DFT results

[DFT-PBEsol] RbGd₂CuS₄ (space group Cmcm), bismuth replacing sulfur (next to 2 Cu), 1 out of 16: unit cell dimension a = 3.963 Å, b = 13.89 Å, unit cell dimension c = 13.75 Å, average distance from the dopant site to its 2 nearest neighbors = 2.657 Å, change in average atomic volume = 2.710 %
[DFT-r2SCAN] A15 Cr₃Ir, molybdenum replacing iridium, 1 out of 8: unit cell dimension a = 4.617 Å, average distance from the dopant site to its 12 nearest neighbors = 2.589 Å, change in average atomic volume = 0.414 %
[DFT-r2SCAN] SrCaCu2As2 (space group P-3m1): unit cell dimension a = 4.203 Å, unit cell dimension c = 8.248 Å
[DFT-r2SCAN] Ga₇P₃As₃Sb (space group Imm2), sulfur replacing arsenic (site 2 of 3), 1 out of 6: unit cell dimension a = 4.017 Å, b = 3.997 Å, unit cell dimension c = 39.19 Å, average distance from the dopant site to its 4 nearest neighbors = 2.459 Å, change in average atomic volume = 0.176 %
[DFT-r2SCAN] MgAgZn2Se4 (space group I-42m): unit cell dimension a = 5.641 Å, unit cell dimension c = 12.27 Å
[DFT-r2SCAN] In5GaP2Sb4 (space group P1): unit cell dimension a = 4.429 Å, b = 7.686 Å, unit cell dimension c = 11.74 Å
[DFT-r2SCAN] CrNi₅P (space group P4/mmm), arsenic replacing phosphorus, 1 out of 4: unit cell dimension a = 3.584 Å, unit cell dimension c = 6.256 Å, average distance from the dopant site to its 8 nearest neighbors = 2.288 Å, change in average atomic volume = 1.481 %
[DFT-HSE06] Na2SrThTe4 (space group P2/m), Sb substituting for Te (next to 3 Na, 1 Sr and 2 Th), 1 in 16: unit cell dimension a = 7.929 Å, b = 4.618 Å, unit cell dimension c = 8.050 Å, average distance from the dopant site to its 6 nearest neighbors = 3.282 Å, change in average atomic volume = 0.286 %